DFT results

[PET-OMAD-S (machine-learned potential)] monoclinic SnPSe3 (P21/c, no. 14), point defect S(Se) (site 2 of 3), 1/24 substitution: energy of substitution = -0.18 eV
[r2SCAN] orthorhombic ordered Cd0.25Hg0.75S0.25Te0.75 (Pmm2, no. 25), point defect Ag(Cd), 1/4 substitution: energy of substitution = 1.42 eV
[r2SCAN+D3(BJ)-ATM] tetragonal Au2AgIn2Sn (P-4m2, no. 115), point defect Bi(Sn), 1/4 substitution: energy of substitution = 0.29 eV
[MACE-MPA-0 (machine-learned potential)] hexagonal LuPtAs (P63/mmc, no. 194), point defect Ni(Pt), 1/12 substitution: energy of substitution = 0.40 eV
[PBEsol] tetragonal Ti2RhCo5 (I4/mmm, no. 139), point defect Mn(Co) (next to 8 Co and 4 Ti), 1/20 substitution: energy of substitution = 0.17 eV
[r2SCAN+rVV10] orthorhombic strontium metasilicate (Pna21, no. 33), point defect Sb(Si), 1/8 substitution: energy of substitution = 6.63 eV
[HSE06] trigonal molybdenum mononitride (P3m1, no. 156), point defect Sb(Mo), 1/18 substitution: energy of substitution = 4.22 eV
[HSE06] triclinic Cs3MnO3 (P1, no. 1), point defect Sr(Cs) (5-fold site), 1/12 substitution: energy of substitution = -0.70 eV
[HSE06] orthorhombic InGa2P2Sb (Imm2, no. 44), point defect Se(P) (next to 4 Ga), 1/10 substitution (remark: doubtful: it includes the strain energy of another functional's geometry): energy of substitution = 0.48 eV
[PET-OMat-S (machine-learned potential)] hexagonal SrZn5 (P6/mmm, no. 191), point defect In(Zn) (6-fold site), 1/30 substitution: energy of substitution = 0.33 eV
[MACE-MPA-0 (machine-learned potential)] trigonal Ta2Ru (P-3m1, no. 164), point defect Nb(Ta) (next to 5 Ru and 3 Ta), 1/24 substitution: energy of substitution = 0.14 eV
[HSE06] rhombohedral Mg2YBiO6 (R3, no. 146), point defect Sb(Bi), 1/4 substitution (remark: doubtful: it includes the strain energy of another functional's geometry): energy of substitution = -2.63 eV
[r2SCAN] rhombohedral Sr3MoO6 (R-3, no. 148), point defect La(Sr), 1/12 substitution: energy of substitution = -1.07 eV
[r2SCAN] rhombohedral WTi2Si2C5 (R3m, no. 160), point defect Ge(C) (site 3 of 5), 1/20 substitution: energy of substitution = 3.66 eV
[HSE06] orthorhombic ordered LiTa0.5Nb0.5O3 (Pmm2, no. 25), point defect P(O) (next to 1 Nb), 1/18 substitution (remark: doubtful: it includes the strain energy of another functional's geometry): energy of substitution = 6.64 eV
[LDA] tetragonal Pd2AuIn (P4/mmm, no. 123), point defect Zn(Au), 1/8 substitution (remark: doubtful: it includes the strain energy of another functional's geometry): energy of substitution = -0.32 eV